Simulation summary

Compound; Symmetry; System; Theory; Remark; Substitution energy E_sub [eV]
monoclinic Pt2SSe2Te; Cm; I_S defect (site 1 of 2), 1 out of 6; optB88-vdW; doubtful: it includes the strain energy of another functional's geometry; 0.56
stannite silver zinc tin sulfide; -; Mg_Sn defect, 1 out of 4; r2SCAN+rVV10; doubtful: it includes the strain energy of another functional's geometry; -0.53
rhombohedral Li2PdTeO6; R3; Br_Te defect, 1 out of 4; HSE06; doubtful: it includes the strain energy of another functional's geometry; 7.56
monoclinic Al3N2P; Cm; Si_Al defect (site 5 of 6), 1 out of 36; MACE-MPA-0 (machine-learned potential); -; 0.62
CsCl-type cesium auride; Pm-3m; Hg_Au defect, 1 out of 16; r2SCAN; doubtful; 0.41
trigonal In3Ga3As2Sb4; P3m1; Al_In defect (site 1 of 3), 1 out of 9; r2SCAN; -; -0.27
TiIrRhIn; I-4m2; Mg substituting for In, 1 in 8; HSE06; -; -0.19
tetragonal WMoRhAl5; P4/mmm; Si_Al defect (next to 6 Al, 2 Mo, 2 Rh and 2 W), 1 out of 20; PBEsol; -; -0.10
monoclinic Nb3B4; C2/m; Cd_Nb defect (7-fold site), 1 out of 15; PET-OMAD-S (machine-learned potential); -; 3.84
rhombohedral ScInN2; R3m; C_N defect (site 2 of 8), 1 out of 24; r2SCAN; -; 4.07
tetragonal Sc4ZrZn; P4/mmm; Au_Zn defect, 1 out of 4; HSE06; -; -0.81
trigonal palladium ditelluride; P-3m1; In_Pd defect, 1 out of 9; rMS-RPBEl; doubtful: it includes the strain energy of another functional's geometry; 1.25